First-principles data

formula	space group	case	experiment	method	remark	result
Sc2AgCu	P4mm	-	-	PET-MAD-S 1.6 (machine-learned potential)	-	softest optical mode frequency at q = 0 (negative if unstable) 116.6 cm⁻¹
In4P3As	I-42m	-	-	LDA	-	softest optical mode frequency at q = 0 (negative if unstable) 60.19 cm⁻¹
anatase titanium dioxide	-	-2% equibiaxial strain in (100)	-	r²SCAN	-	softest optical mode frequency at q = 0 (negative if unstable) 117.3 cm⁻¹
zinc silicon nitride	No. 156	-	-	PET-OMat-S (machine-learned potential)	-	softest optical mode frequency at q = 0 (negative if unstable) 165.7 cm⁻¹
WMo3S8	P-6m2	-	-	PBE+D3(BJ)	-	softest optical mode frequency at q = 0 (negative if unstable) 22.49 cm⁻¹; orientationally averaged electronic relative permittivity εr,∞ 12.48; directionally averaged long-wavelength refractive index 3.533
W3VS8	Pmm2	-	-	GFN1-xTB (tight binding)	-	softest optical mode frequency at q = 0 (negative if unstable) 20.09 cm⁻¹
Zn₂STe	No. 160	-1.6% equibiaxial strain in (0001)	-	Stillinger-Weber (force field)	-	softest optical mode frequency at q = 0 (negative if unstable) 84.45 cm⁻¹
cubic strontium titanate	No. 221	-1% equibiaxial strain in (001)	unstrained SrTiO3 (Pm-3m): electronic permittivity 6.1 (refractive index squared), refractive index 2.409 (single crystal, at 589 nm, Verneuil boule); unstrained SrTiO3 (phase not stated): size of the birefringence 0.0024 (single crystal, fully 18O-substituted, approximate low-temperature maximum, under 1.40 kV/cm along [110], rotating analyzer)	GGA-PBE	-	softest optical mode frequency at q = 0 (negative if unstable) -163.7 cm⁻¹; orientationally averaged electronic relative permittivity εr,∞ 6.325; directionally averaged long-wavelength refractive index 2.515; Δn (ne − no) -0.019
KLaNBr	R3m	+1.6% biaxial strain in the (11-20) plane, other dimensions held	-	GGA-PBEsol	-	softest optical mode frequency at q = 0 (negative if unstable) 65.80 cm⁻¹; orientationally averaged electronic relative permittivity εr,∞ 4.865; directionally averaged long-wavelength refractive index 2.206
CaZnO2	P3m1	-	-	BLYP	-	softest optical mode frequency at q = 0 (negative if unstable) 104.9 cm⁻¹
PrMnCo	No. 46	-	-	MACE-MPA-0 (machine-learned potential)	doubtful: it relaxed to a cell whose proportions differ from the given one's by over 8%	softest optical mode frequency at q = 0 (negative if unstable) 71.18 cm⁻¹
half-Heusler HoNiSb	-	-	-	MACE-MPA-0 (machine-learned potential)	-	softest optical mode frequency at q = 0 (negative if unstable) 148.1 cm⁻¹
TaRu₂Al	No. 123	-	-	LDA	-	softest optical mode frequency at q = 0 (negative if unstable) 139.4 cm⁻¹
Mg₂TiSnO₆	No. 146	-	-	GGA-PBEsol	-	softest optical mode frequency at q = 0 (negative if unstable) 176.7 cm⁻¹; orientationally averaged electronic relative permittivity εr,∞ 4.393; directionally averaged long-wavelength refractive index 2.096; Δn (ne − no) -0.214
NbMoN₂	No. 164	-	-	r²SCAN	-	softest optical mode frequency at q = 0 (negative if unstable) 189.8 cm⁻¹
NaHMn₂O₅	No. 8	-	-	SevenNet-0 (machine-learned potential)	not the ground state	softest optical mode frequency at q = 0 (negative if unstable) 33.92 cm⁻¹